Sc6P2S3O [P-1], neutral missing scandium atom (v_Sc) (next to 2 O, 1 P and 3 S), 36-site supercell by r2SCAN+D3(BJ)-ATM -> density of states within about 0.4 eV of the Fermi level 0.344 states/eV per atom